Calculated properties

r2SCAN gives the (001) lanthanum vanadate surface (#88) (5.9 Å film) a CBM depth below vacuum of 3.37 eV.
HSE06 predicts that the (100) surface of In4GaAs2Sb3 (Imm2) (4.4 Å film) has a CBM depth below vacuum of 3.69 eV.